First-principles data

Formula; Method; Remark; Migration barrier of the pair of substitutional Mn and a vacancy on Ru sites [eV]
Mn diffusion in bulk Ru; r²SCAN; this method missed its lab check; 2.22